First-principles data

CoFeMn$_2$ (F-43m) was studied in r2SCAN meta-GGA, where its DOS(E$_F$) equals 0.87 per eV per atom. Within r2SCAN meta-GGA, Mg$_5$SbY$_6$ (Cmmm) is found to have a computed energy gap of 0.00 eV. Fe$_2$Sn$_4$Y$_3$ (P-1) was studied in r2SCAN meta-GGA, where its elastic stiffness C45 equals -0.4 GPa, its elastic stiffness C46 equals 3.5 GPa and its elastic stiffness C56 equals 8.5 GPa. Within r2SCAN meta-GGA, Al$_3$MnSc$_3$Sn$_2$ (P-62m) is found to have a DOS(E$_F$) of 0.53 per eV per atom. CuAu3 (I4/mmm) was studied in r2SCAN meta-GGA, where its CIE L* equals 82, its redness (a*) equals 4, its CIE 1976 b* coordinate equals 14 and its C*$_{ab}$ equals 14. BiS$_4$Tl$_5$ (C2/m) was studied in r2SCAN+rVV10, where its electron effective mass equals 0.30 m₀. Within r2SCAN meta-GGA, Sc2WRu5B2 (P4/mbm) is found to have an electric field gradient V$_{zz}$ at Sc of 2.18 ×10²¹ V/m², a Sc quadrupolar asymmetry parameter η$_Q$ of 0.91, a Sc NQCC (absolute value) of 11.6 MHz, a highest ν$_{NQR}$(Sc) of 2.27 MHz, an electric field gradient V$_{zz}$ at W of -7.19 ×10²¹ V/m² and a W quadrupolar asymmetry parameter η$_Q$ of 0.00. Within r2SCAN meta-GGA, Al$_6$HfMn$_6$ (Imm2) is found to have an incompressibility of 101 GPa. Ru$_2$Sc$_4$SnZn (R-3m) was studied in r2SCAN meta-GGA, where its CIE L* equals 73, its redness (a*) equals -3, its CIE 1976 b* coordinate equals -1 and its C*$_{ab}$ equals 3. Within r2SCAN+U, Br$_8$In$_2$SrU (P-1) is found to have an in-plane effective electron mass m*$_e$,∥ of 42 m₀, an electron effective mass for density of states calculations of 9.9 m₀, an effective density of states in the conduction band at 300 K of 7.9e+20 cm^-3, an energy separation to the next conduction band of the same spin of 0.11 eV, an energy separation to the opposite-spin conduction band minimum of 0.99 eV and a hole effective mass of 4.3 m₀. V2Ni4Pt3 (P-1) was studied in r2SCAN meta-GGA, where its distance between nearest nickel atoms equals 2.51 Å, its nearest-neighbour V–Pt distance equals 2.52 Å and its nearest-neighbour Ni–Pt distance equals 2.58 Å. CeCoH$_8$Li$_2$ (P-3m1) was studied in r2SCAN meta-GGA, where its hole eff. mass (c direction) equals 17 m₀. Cl$_8$Fe$_2$Ra (P-1) was studied in r2SCAN+U+rVV10, where its E$_{hull}$ equals 32 meV atom⁻¹, its mass per unit volume equals 3.16 g/cm³ and its ΔH$_f$ (incl. SOC) equals -1.523 eV per atom. GeMnNi$_{14}$ (P4/mmm) was studied in r2SCAN meta-GGA, where its electric field gradient V$_{zz}$ at Mn equals -0.86 ×10²¹ V/m², its Mn quadrupolar asymmetry parameter η$_Q$ equals 0.00, its Mn NQCC (absolute value) equals 6.89 MHz and its highest ν$_{NQR}$(Mn) equals 2.07 MHz. CuGeNbSi (P4/nmm) was studied in r2SCAN meta-GGA, where its real part of the dielectric function at 633 nm equals 16 and its imaginary part of the dielectric function at 633 nm equals 31. Within r2SCAN meta-GGA, double perovskite Gd$_2$MgO$_6$Ti is found to have an atomic volume of 11.5 Å^3/atom. Within r2SCAN meta-GGA, Co$_4$Fe$_3$Ti (Pmmm) is found to have an average Bader volume per Ti atom of 9.3 Å^3, an average Bader volume per Fe atom of 11.3 Å^3 and an average Bader volume per Co atom of 12.9 Å^3. Al$_4$MnNi$_3$ (P4/mmm) was studied in r2SCAN meta-GGA, where its Mn 3d orbital occupancy per atom equals 5.8, its occupied Mn 3d band center relative to the Fermi level equals -2.37 eV, its Ni 3d orbital occupancy per atom equals 9.0, its occupied Ni 3d band center relative to the Fermi level equals -2.44 eV, its Al 3p orbital occupancy per atom equals 2.4 and its occupied Al 3p band center relative to the Fermi level equals -4.39 eV. CoPdSe$_3$ (P-1) was studied in r2SCAN meta-GGA, where its atomic volume equals 19.2 Å^3/atom. DyCu(TeO3)2Cl (P21/c) was studied in r2SCAN meta-GGA, where its M$_{tot}$ (excl. 4f) equals 0.00 μB per formula unit. Within HSE06 hybrid DFT, Fr2CrI4 (I4/mmm) is found to have a magnitude of the largest Cr magnetic moment within atomic spheres of 3.78 μ_B. Co$_2$Fe$_2$GeSiV$_2$ (P-4m2) was studied in r2SCAN meta-GGA, where its unscreened free-carrier plasma energy ħω_p equals 1.76 eV, its first (lowest) plasmon energy equals 21.47 eV, its total solar absorptance of an opaque surface equals 43 %, its T$_{lum}$ (film thickness 10 nm) equals 8 %, its width of the photon-energy range with hyperbolic dispersion equals 0.00 eV and its average interband ε₂ between 800 and 2500 nm equals 19. Within r2SCAN shifted to the HSE06 gap, LaCm(PO$_4$)$_2$ (I-4m2) is found to have a direct absorption onset at α = 1 μm⁻¹ of 7.08 eV, a computed absorption edge offset above E$_g$ of 0.18 eV, a direct absorption onset at α = 10 μm⁻¹ of 7.26 eV, a direct-transition absorption coefficient α(589 nm) of 0.00 per μm and a photovoltaic efficiency limit of a 0.5 μm film from direct optical transitions of 0.0 %. Within r2SCAN+rVV10, CsCuSe$_3$U (Cmcm) is found to have a saturation magnetisation μ_0M_s of 0.13 T.